crystal	system	functional	remark	absolute IR intensity A per cell (E-field perpendicular to the surface) [km/mol]
clean Si(001)-2×1	band of the symmetric Si-Cl stretch of Cl bonded to Si (one mode per cell) at the reacting site after the step SiH2Cl2(g) → SiHCl2* + H* (at the two atoms of one dimer (bare Si and bare Ge)), 2.4 nm² cell	r2SCAN+rVV10	not checked against measurements; this method's intensities are noisy on Si and Ge, and weak ones by twofold or more; the product may have lower forms	38
hydroxylated α-cristobalite SiO$_{2}$(101) (single silanols, 4.9 OH/nm²)	band of the torsion of OH bonded to Si (one mode per cell) at the reacting site after the step O-HfCl3* + NH3 → O-HfCl2(NH2)* + HCl (earlier: HfCl4 binds at O-H and loses Cl as HCl), 1.6 nm² cell	DFT-PBEsol	not checked against measurements; the product may have lower forms	2.3